triclinic GdO12Sc5Te in P1, No. 1; DFT-PBEsol; polycrystalline longitudinal sound velocity 7.107 km/s; shear sound speed (polycrystalline) 3.790 km/s; elastic-constant Debye temperature T_D 555.1 K